Computed values

r²SCAN run on Pt9Ti2Sb [P4/mmm, no. 123] finished: electrons per atom (filled shells, Ti 3d) = 2.7, band centre from the Fermi level (filled shells, Ti 3d) = -3.48 eV, electrons per atom (filled shells, Pt 5d) = 9.0, band centre from the Fermi level (filled shells, Pt 5d) = -3.96 eV, electrons per atom (filled shells, Sb 5s) = 1.7, band centre from the Fermi level (filled shells, Sb 5s) = -10.63 eV
r2SCAN+rVV10 run on Bi2AcRb3Se6 [C2/m, no. 12] finished: electrons per atom (filled shells, Ac 5f) = 0.5, band centre from the valence band top (filled shells, Ac 5f) = -2.57 eV, electrons per atom (filled shells, Se 4p) = 4.8, band centre from the valence band top (filled shells, Se 4p) = -1.21 eV
r²SCAN run on InRuSc3 [Fmmm, no. 69] finished: electrons per atom (filled shells, In 5p) = 2.7, band centre from the Fermi level (filled shells, In 5p) = -2.37 eV
r²SCAN run on Ga5Rh4Mn [P4/mmm, no. 123] finished: electrons per atom (filled shells, Ga 4p) = 2.1, band centre from the Fermi level (filled shells, Ga 4p) = -4.63 eV
r²SCAN run on ZnAuAg4 [Amm2, no. 38] finished: electrons per atom (filled shells, Ag 4d) = 9.9, band centre from the Fermi level (filled shells, Ag 4d) = -4.88 eV, electrons per atom (filled shells, Au 5d) = 9.8, band centre from the Fermi level (filled shells, Au 5d) = -4.34 eV, electrons per atom (filled shells, Zn 3d) = 10, band centre from the Fermi level (filled shells, Zn 3d) = -7.66 eV
r²SCAN run on β-Ta [P42/mnm] finished: electrons per atom (filled shells, Ta 5d) = 4.0, band centre from the Fermi level (filled shells, Ta 5d) = -1.82 eV
r2SCAN+rVV10 run on CsAtCl6 [R-3m] finished: electrons per atom (filled shells, Cs 5p) = 6.0, band centre from the valence band top (filled shells, Cs 5p) = -5.95 eV, electrons per atom (filled shells, At 6p) = 3.1, electrons per atom (filled shells, Cl 3p) = 5.4, band centre from the valence band top (filled shells, Cl 3p) = -1.26 eV
r²SCAN run on AuCuPt2 [C2/m, no. 12] finished: electrons per atom (filled shells, Pt 5d) = 9.0, band centre from the Fermi level (filled shells, Pt 5d) = -3.14 eV, electrons per atom (filled shells, Cu 3d) = 9.8, band centre from the Fermi level (filled shells, Cu 3d) = -2.19 eV, electrons per atom (filled shells, Au 5d) = 9.7, band centre from the Fermi level (filled shells, Au 5d) = -4.43 eV
r2SCAN+rVV10 run on C13H14Cl2F6N3P [P-1, no. 2] finished: electrons per atom (filled shells, N 2p) = 3.2, band centre from the valence band top (filled shells, N 2p) = -4.92 eV, electrons per atom (filled shells, Cl 3p) = 5.1, band centre from the valence band top (filled shells, Cl 3p) = -2.97 eV, electrons per atom (filled shells, F 2p) = 5.6, band centre from the valence band top (filled shells, F 2p) = -4.64 eV
r2SCAN+rVV10 run on Bi5SnCa2 [Cmmm, no. 65] finished: electrons per atom (filled shells, Sn 5s) = 1.8, band centre from the Fermi level (filled shells, Sn 5s) = -6.74 eV, electrons per atom (filled shells, Sn 5p) = 2.7, band centre from the Fermi level (filled shells, Sn 5p) = -2.60 eV, electrons per atom (filled shells, Bi 6s) = 1.9, band centre from the Fermi level (filled shells, Bi 6s) = -10.91 eV
r²SCAN run on Ni4Ta3 [I4/mmm, no. 139] finished: electrons per atom (filled shells, Ta 5d) = 4.1, band centre from the Fermi level (filled shells, Ta 5d) = -2.91 eV, electrons per atom (filled shells, Ni 3d) = 8.8, band centre from the Fermi level (filled shells, Ni 3d) = -2.28 eV
r²SCAN run on Mg2Sc6CS [Fm-3m, no. 225] finished: electrons per atom (filled shells, Sc 3d) = 1.9, band centre from the Fermi level (filled shells, Sc 3d) = -1.36 eV, electrons per atom (filled shells, C 2p) = 3.5, band centre from the Fermi level (filled shells, C 2p) = -2.92 eV, electrons per atom (filled shells, S 3p) = 4.7, band centre from the Fermi level (filled shells, S 3p) = -5.52 eV